compound & space group & theory & result \\
\hline
Ti$_2$TaAl$_5$ & Pmm2 & DFT-PBEsol & density of states within about 0.2 eV of the Fermi energy 0.476 states/eV per atom; G$_H$ 84.68 GPa; Young's modulus E in the Hill approximation 207.6 GPa; Hill-averaged Poisson ratio 0.226; isotropic aggregate V$_P$ 6.635 km s⁻¹; isotropic aggregate V$_S$ 3.950 km s⁻¹ \\
ordered Mg$_{0.375}$Zn$_{0.625}$O & P3m1 & G0W0+BSE & index of refraction at 589 nm (excitons included) 1.904 \\